Within r²SCAN-D4/SMD//B3LYP-D4, the aqueous cleavage of the Si-O bond of SiF3-OSi(OH)3 (a cluster model of SiO2) by water (2 further explicit waters, in pure water, associative path) (remark: this method missed its lab check) is found to have a Gibbs energy of the reactant complex relative to the separated reactants (25 °C) of 3.7 kJ/mol, a Gibbs energy of the first transition state relative to the separated reactants (Si-O forms, 25 °C) of 15.9 kJ/mol, a Gibbs energy of the first intermediate relative to the separated reactants (adduct, 25 °C) of -1.1 kJ/mol, a Gibbs energy of the second transition state relative to the separated reactants (H transfer, 25 °C) of -0.9 kJ/mol, a Gibbs energy of the second intermediate relative to the separated reactants (adduct, 25 °C) of -0.3 kJ/mol and a Gibbs energy of the third transition state relative to the separated reactants (H transfer, 25 °C) of 17.8 kJ/mol.